First-principles data

| Formula | Symmetry | System | Method | Result |
|---|---|---|---|---|
| aluminum arsenide (AlAs) | - | substitutional B impurity at the As site, in the q = -2 charge state | hybrid DFT (HSE06) | d(B–Al) for the 4 closest Al atoms 2.08 Å; B–Al bond-stretching stiffness for each of the 4 Al atoms closest to B 8.0 eV/Å² |
| zinc-blende aluminium phosphide | - | substitutional B impurity at the P site, in the q = -2 charge state | DFT (r2SCAN) | d(B–Al) for the 4 closest Al atoms 2.06 Å; B–Al bond-stretching stiffness for each of the 4 Al atoms closest to B 8.8 eV/Å² |
| wurtzite AlN | P63mc | B on N's site, charge +4, B relaxed off the site, like an interstitial beside a vacancy | DFT-PBEsol | 4th shortest B···Al contact distance among Al atoms adjacent to B or to its initial position 2.88 Å; B–Al bond-stretching force constant (4th closest Al atom among the neighbours of B and of its original site) 0.1 eV/Å²; 5th shortest B···Al contact distance among Al atoms adjacent to B or to its initial position 4.12 Å; B–Al bond-stretching force constant (5th closest Al atom among the neighbours of B and of its original site) 1.8 eV/Å² |